Computed values

crystal	space group	theory	Hill-averaged shear modulus GH [GPa]	polycrystalline Young's modulus (Hill) [GPa]	elastic stiffness coefficient c11 [GPa]	elastic stiffness coefficient c12 [GPa]	elastic stiffness coefficient c13 [GPa]	elastic stiffness coefficient c33 [GPa]
C5Si4Ti	R3m	SevenNet-l3i5 (machine-learned potential)	64.88	173.3	329.5	122.9	80.10	353.9